| crystal | symmetry | case | functional | remark | result |
|---|---|---|---|---|---|
| GeSi$_2$N$_4$ | Pm | - | PBE0@PBE | - | theoretical minimum direct band gap 5.913 eV |
| Sc2AlInN4 | Imma | at 3 GPa | GGA-PBEsol | - | theoretical energy band gap 0.58 eV |
| WSeTe | - | sheet, biaxial strain ε$_∥$ = +1% | HSE06@PBE | doubtful | VBM depth below vacuum 4.74 eV |
| intermetallic PdAu$_7$ | Fm$\bar{3}$m | - | r²SCAN | - | incompressibility 157 GPa |